With HSE12s+SOC, we obtain for orthorhombic intermetallic CaPtAuAl2 (Fmm2, #42) a calculated energy gap of 0.00 eV.

With r2SCANh, we obtain for tetragonal BaMoO4 a calculated widest gap in the density of states around EF of 5.311 eV and a calculated gap between the highest occupied and lowest unoccupied levels of 5.311 eV. When it is measured, the optical gap is 4.47 eV (scheelite, powder, ball-milled 30 min at 850 rpm, crystallite size 27 nm, UV-Vis absorption).

With EV93, we obtain for tetragonal intermetallic PdCuIn4(100) (I422, #97) (13.2 Å thick) a density of electronic states g(E) within roughly 0.2 eV on either side of the Fermi level of 0.452 states/eV per atom.

Calculations on a (100)-oriented surface of orthorhombic strontium tin sulfide (SrSnS2) (Pmn2_1, #31) (4.1 Å thick) with HLE17 yield an EA of 2.92 eV.